Computed values

1. MgCu₂HfTe₄ in I-4: PBE formation energy per atom -0.41 eV/atom
2. PtAu in P4/mmm, +0.5% biaxial strain parallel to (110): PBEsol electronic density of states near the Fermi level (within about 0.2 eV) 0.816 states/eV per atom, mean Fermi speed 4.919 10⁵ m/s, energy difference ΔE with respect to the unstrained lattice 0.336 meV/atom, average in-plane normal stress (+ tensile, − compressive) 0.604 GPa
3. ordered Sc₀.₇₅Al₀.₂₅N in Cmmm: PBEsol energy relative to the I4/mmm ordering -19.66 meV/atom
4. PtPb₂ in P31m: PBE average nearest-neighbor distance ⟨dNN⟩ 2.853 angstrom, lattice parameter along the a axis 6.657 angstrom, unit cell dimension c 6.202 angstrom, ⟨d⟩ from the Pb site to its 3 NNs 2.867 angstrom
5. BaH2Cu3V2O10 in C2/m, -1% biaxial strain in the (010) plane: PBEsol longest center-to-vertex distance in the Cu coordination polyhedron 1.970 angstrom, lattice strain Δd/d0 of the (010) planes 1.325 %
6. ordered W₀.₅Mo₀.₅SSe in Pm, -4.5% biaxial strain parallel to (001): GFN1-xTB (tight binding) (remark: doubtful: it relaxed to a cell whose proportions differ from the given one's by over 8%) harmonic mean of the directional hole effective masses 1.353 m_e, energy difference ΔE with respect to the unstrained lattice 48.24 meV/atom, average in-plane normal stress (+ tensile, − compressive) -10.45 GPa
7. TaAl₂ in P6₂22: r²SCAN+SOC calculated bandgap 0.00 eV
8. VSe2 in Pa-3, at 3 GPa: PBEsol total magnetic moment per atom 0.95 μB per atom
9. Ge2SbAlTe5 in P3m1, at 6 GPa: rVV10 lattice parameter along the a axis 4.115 angstrom, unit cell dimension c 16.36 angstrom, density 6.448 g/cc, average nearest-neighbor distance ⟨dNN⟩ 2.868 angstrom, shortest Al–neighbor distance in the first coordination shell 2.769 angstrom, longest center-to-vertex distance in the Al coordination polyhedron 2.889 angstrom
10. Hf₂ZrNb₂N₅ in R-3m, +2% biaxial strain parallel to (0001), zero out-of-plane strain: PBE electronic density of states near the Fermi level (within about 0.2 eV) 0.418 states/eV per atom, average in-plane normal stress (+ tensile, − compressive) 11.29 GPa
11. Cu₂SeSO₈ in Amm2: SevenNet-0 (machine-learned potential) mean atomic volume 12.1 Å^3/atom
12. ordered Al₀.₅Ga₀.₅P₀.₅As₀.₅ in Pmc2₁, under +3.6% shear between [001] and [010]: PET-MAD-S 1.6 (machine-learned potential) energy difference ΔE with respect to the unstrained lattice 2.968 meV/atom, τ 1.262 GPa
13. Sn₂TiSe₃Te₃ in P3m1: PBE+D3(BJ) electronic density of states near the Fermi level (within about 0.2 eV) 0.423 states/eV per atom
14. Pb2ZrSnO6 in I4mm: PBEsol average electron effective mass 0.32 m_e
15. HfSn₂S₅Se, two-dimensional structure, under an in-plane biaxial strain of -0.75%: SCAN (remark: doubtful) electron affinity (EA) 5.59 eV
16. SnSi7 in P3m1, on the lattice of GeSi7: PBEsol electronic density of states near the Fermi level (within about 0.2 eV) 0.110 states/eV per atom
17. GeSi₁₁ in P3m1: SevenNet-l3i5 (machine-learned potential) shear modulus (VRH average) 44.50 GPa, isotropic Young's modulus in the Voigt–Reuss–Hill (VRH) scheme 113.9 GPa, elastic stiffness constant C11 153.0 GPa, elastic stiffness constant C12 59.04 GPa, elastic stiffness constant C13 45.94 GPa, elastic stiffness constant C33 169.8 GPa
18. MnHg₂Te₃ in Cm: r²SCAN total magnetic moment per atom 0.00 μB per atom
19. Ag₃In₃Bi₂ in Pmm2, at a pressure of 4 GPa: PBE lattice parameter along the a axis 4.496 angstrom, lattice constant b 6.083 angstrom, unit cell dimension c 6.851 angstrom, density 9.626 g/cc, average nearest-neighbor distance ⟨dNN⟩ 2.935 angstrom, average Bi-site bond length (first coordination sphere) 3.248 angstrom
20. ZrWSe4 in P2/m: optB88-vdW electronic density of states near the Fermi level (within about 0.2 eV) 0.584 states/eV per atom
21. LaScAl₂O₆ in I-42m: MACE-MPA-0 (machine-learned potential) formation energy per atom -3.34 eV/atom
22. BaBi₂Ni₂O₇ in R32: PBE+U calculated gap between occupied and unoccupied bands at the sampled k-points (may overestimate the band gap, reported as 0 below 0.1 eV) 2.03 eV
23. InBr in Cmcm: PBE shear modulus (VRH average) 4.38 GPa, isotropic Young's modulus in the Voigt–Reuss–Hill (VRH) scheme 11.78 GPa
24. zinc metasilicate (ZnSiO₃) in C2/m, +1% [010] uniaxial strain: PBE calculated direct gap Eg,dir 2.720 eV